With DFT (r2SCAN), we obtain for Cu migration by the vacancy mechanism in NbN [P-6m2] (on Nb's site, paired with a vacancy of Nb, rich limits set by the pure elements or spontaneous vacancies, ignoring other compounds) (remark: this method missed its lab check; diffusion in real samples may be far faster) an Ea for diffusion, equilibrium cv, Nb-rich of 5.47 eV and an Ea for diffusion, equilibrium cv, N-rich of 2.81 eV.

With DFT (r2SCAN), we obtain for magnesium diffusion via vacancies in cubic nickel monoaluminide [Pm3̄m, No. 221] (on Ni's site, paired with a vacancy of Ni, rich limits set by the pure elements or spontaneous vacancies, ignoring other compounds) (remark: this method missed its lab check; an upper bound; diffusion in real samples may be far faster) an Ea for diffusion, equilibrium cv, Ni-rich of 3.81 eV and an Ea for diffusion, equilibrium cv, Al-rich of 2.76 eV.

With RPBE on r2SCAN geometries, we obtain for Ag migration by the vacancy mechanism in WC [P-6m2] (on W's site, paired with a vacancy of W, rich limits set by the pure elements or spontaneous vacancies, ignoring other compounds) (remark: the same calculation in r2SCAN missed its lab check; diffusion in real samples may be far faster) an Ea for diffusion, equilibrium cv, W-rich of 8.94 eV and an Ea for diffusion, equilibrium cv, C-rich of 8.54 eV.

Calculations on Ga migration by the vacancy mechanism in NiSi [Pnma] (on Si's site, paired with a vacancy of Si, axes b < a < c, rich limits set by the pure elements or spontaneous vacancies, ignoring other compounds) with optB86b-vdW on r2SCAN geometries (remark: the same calculation in r2SCAN missed its lab check; an upper bound; diffusion in real samples may be far faster) yield an Ea for diffusion, equilibrium cv, Ni-rich of 2.30 eV and an Ea for diffusion, equilibrium cv, Si-rich of 3.28 eV.

Calculations on ruthenium diffusion via vacancies in trigonal divanadium nitride [P3̄1m, No. 162] (on V's site, paired with a vacancy of V, rich limits set by the pure elements or spontaneous vacancies, ignoring other compounds) with RPBE on r2SCAN geometries (remark: the same calculation in r2SCAN missed its lab check; a lower path may be missing; diffusion in real samples may be far faster) yield an Ea for diffusion, equilibrium cv, V-rich of 4.66 eV and an Ea for diffusion, equilibrium cv, N-rich of 3.39 eV.

Calculations on tungsten diffusion via vacancies in cubic columbium [Im3̄m, No. 229] (on Nb's site, paired with a vacancy of Nb) with optB86b-vdW on r2SCAN geometries (remark: the same calculation in r2SCAN missed its lab check on differences between solutes) yield an activation energy of diffusion with equilibrium vacancies of 4.10 eV and a diffusion activation energy at constant vacancy concentration of 1.30 eV.

With RPBE on r2SCAN geometries, we obtain for Pd migration by the vacancy mechanism in TiAl3 [I4/mmm] (on Al's site, paired with a vacancy of Al, rich limits set by the pure elements or spontaneous vacancies, ignoring other compounds) (remark: the same calculation in r2SCAN missed its lab check; diffusion in real samples may be far faster) an Ea for diffusion, equilibrium cv, Ti-rich of 2.72 eV and an Ea for diffusion, equilibrium cv, Al-rich of 3.24 eV.

With DFT (r2SCAN), we obtain for Al migration by the vacancy mechanism in MoP [P-6m2] (on Mo's site, paired with a vacancy of Mo, rich limits set by the pure elements or spontaneous vacancies, ignoring other compounds) (remark: this method missed its lab check; a structure wasn't relaxed in its final electronic state; a saddle isn't fully relaxed; diffusion in real samples may be far faster) an Ea for diffusion, equilibrium cv, Mo-rich of 5.96 eV and an Ea for diffusion, equilibrium cv, P-rich of 4.54 eV.

With RPBE on r2SCAN geometries, we obtain for aluminum vacancy (Va_Al) diffusion in cubic scandium trialuminide [Pm3̄m, No. 221] (self-diffusion, rich limits set by the pure elements or spontaneous vacancies, ignoring other compounds) (remark: the same calculation in r2SCAN missed its lab check; diffusion in real samples may be far faster) an Ea for diffusion, equilibrium cv, Al-rich of 2.26 eV and an Ea for diffusion, equilibrium cv, Sc-rich of 1.67 eV.

With PBEsol on r2SCAN geometries, we obtain for gold diffusion via vacancies in tetragonal copper dialuminide [I4/mcm, No. 140] (on Al's site, paired with a vacancy of Al, rich limits set by the pure elements or spontaneous vacancies, ignoring other compounds) (remark: the same calculation in r2SCAN missed its lab check; an upper bound; diffusion in real samples may be far faster) an Ea for diffusion, equilibrium cv, Cu-rich of 1.61 eV and an Ea for diffusion, equilibrium cv, Al-rich of 1.87 eV.

Calculations on Ru migration by the vacancy mechanism in TiSi2 [Fddd] (on Ti's site, paired with a vacancy of Ti, axes a < b < c, rich limits set by the pure elements or spontaneous vacancies, ignoring other compounds) with RPBE on r2SCAN geometries (remark: the same calculation in r2SCAN missed its lab check; an upper bound; diffusion in real samples may be far faster) yield an Ea for diffusion, equilibrium cv, Ti-rich of 7.41 eV and an Ea for diffusion, equilibrium cv, Si-rich of 5.86 eV.

Calculations on Cu migration by the vacancy mechanism in RuAl [Pm-3m] (on Ru's site, paired with a vacancy of Ru, rich limits set by the pure elements or spontaneous vacancies, ignoring other compounds) with RPBE on r2SCAN geometries (remark: the same calculation in r2SCAN missed its lab check; an upper bound; diffusion in real samples may be far faster) yield an Ea for diffusion, equilibrium cv, Ru-rich of 3.65 eV and an Ea for diffusion, equilibrium cv, Al-rich of 2.39 eV.

Calculations on copper diffusion via vacancies in hexagonal osmium [P6₃/mmc, No. 194] (on Os's site, paired with a vacancy of Os) with optB86b-vdW on r2SCAN geometries (remark: the same calculation in r2SCAN missed its lab check on differences between solutes) yield an activation energy of diffusion with equilibrium vacancies of 5.75 eV and a diffusion activation energy at constant vacancy concentration of 2.44 eV.

With PBEsol on r2SCAN geometries, we obtain for titanium diffusion via vacancies in orthorhombic molybdenum mononitride [Pnma, No. 62] (on Mo's site, paired with a vacancy of Mo, axes b < c < a, rich limits set by the pure elements or spontaneous vacancies, ignoring other compounds) (remark: the same calculation in r2SCAN missed its lab check; the perfect host can distort, which makes this less sure; diffusion in real samples may be far faster) an Ea for diffusion, equilibrium cv, Mo-rich of 4.09 eV and an Ea for diffusion, equilibrium cv, N-rich of 3.02 eV.

With DFT (r2SCAN), we obtain for vanadium vacancy (Va_V) diffusion in hexagonal vanadium(III) nitride [P6̄m2, No. 187] (self-diffusion, rich limits set by the pure elements or spontaneous vacancies, ignoring other compounds) (remark: this method missed its lab check; diffusion in real samples may be far faster) an Ea for diffusion, equilibrium cv, V-rich of 7.20 eV and an Ea for diffusion, equilibrium cv, N-rich of 4.49 eV.

With optB86b-vdW on r2SCAN geometries, we obtain for copper diffusion via vacancies in tetragonal moly disilicide [I4/mmm, No. 139] (on Mo's site, paired with a vacancy of Mo, rich limits set by the pure elements or spontaneous vacancies, ignoring other compounds) (remark: the same calculation in r2SCAN missed its lab check; may not be converged with the cell's size; an upper bound; diffusion in real samples may be far faster) an Ea for diffusion, equilibrium cv, Mo-rich of 9.29 eV and an Ea for diffusion, equilibrium cv, Si-rich of 7.91 eV.